Formula	Space group	Functional	Remark	Offset of the lowest direct gap above the band gap computed with DD-r²SCANH [eV]
BeZnSi2N4	I-4, No. 82	DD-r2SCANH with spin-orbit coupling	-	0.17
Nb3Bi4LiO14	C2/c, No. 15	DD-r2SCANH with spin-orbit coupling	-	0.06
Pb2ZrTiO6	R3	DD-r2SCANH with spin-orbit coupling	-	0.00
bismuth titanate	Aea2, No. 41	DD-r2SCANH with spin-orbit coupling	-	0.16
calcium pyrotantalate	C2/m, No. 12	DD-r2SCANH with spin-orbit coupling	-	0.15
Al2CS	P-3m1, No. 164	DD-r2SCANH	-	0.67
ordered Ta0.75Nb0.25VO5	Pm, No. 6	DD-r2SCANH with spin-orbit coupling	-	0.03
BaBi2O4	C2/m	DD-r2SCANH with spin-orbit coupling	-	0.03
In5AgTe8	P-42m, No. 111	DD-r2SCANH with spin-orbit coupling	-	0.00
weberite-type calcium pyroantimonate	-	DD-r2SCANH with spin-orbit coupling	-	0.31
SrMo5O8	P21/c	DD-r2SCANH with spin-orbit coupling	-	0.00
YNdI3	C2/m, No. 12	DD-r2SCANH	4f levels left out	0.17
glaserite-type Tl2MoO4	P-3m1	DD-r2SCANH with spin-orbit coupling	-	0.21
TlTeF5	Pnma	DD-r2SCANH with spin-orbit coupling	-	0.29
ScY2N3	P-3m1, No. 164	DD-r2SCANH with spin-orbit coupling	-	0.59
Ba3Te2O9	P63/mmc	DD-r2SCANH with spin-orbit coupling	-	0.00
Ag3RbTe2	C2/m, No. 12	DD-r2SCANH with spin-orbit coupling	-	0.02
Mg2OsH6	Fm-3m	DD-r2SCANH with spin-orbit coupling	-	0.01
rutile MgF2	P42/mnm	DD-r2SCANH	-	0.00
GaZnPS	R3m, No. 160	DD-r2SCANH with spin-orbit coupling	-	0.22
ordered CuGaSe0.5S1.5	C2, No. 5	DD-r2SCANH with spin-orbit coupling	-	0.00
strontium magnesium tantalate	P-3m1, No. 164	DD-r2SCANH with spin-orbit coupling	-	0.26
potassium orthovanadate	I-42m, No. 121	DD-r2SCANH	-	0.06
BeCdSe2	Pna2_1, No. 33	DD-r2SCANH with spin-orbit coupling	-	0.00